{"compound": "non-crystalline SiO2 with 4.1 surface OH groups per square nanometer", "system": "reaction O-[C5H13O2Si]* + MoF6 → O-MoF5* + [C5H13O2Si]F at a full inhibitor layer of trimethoxy(propyl)silane (bound by Si(nPr)(OMe)3 + H* → SiC5H13O2* + CH4O; 2.8 per nm²), 1.45 nm² cell, gas at 10 Pa", "method": "transition-state theory on rev-vdW-DF2//r2SCAN+rVV10", "remark": "not checked against measurements; an unconfirmed saddle; one patch of a glass that a learned potential made; the slab has a lower form; with estimated vibrations", "Arrhenius activation energy Ea with the adsorbed state as initial state, T = 400 °C [eV]": 1.51, "log10[k(400 °C)/s⁻¹] for the adsorbed precursor state reacting": 1.0, "log10 of the back-reaction rate constant in s⁻¹ at 400 °C": 4.2, "base-10 logarithm of the reactive sticking coefficient, 400 °C": -13.8}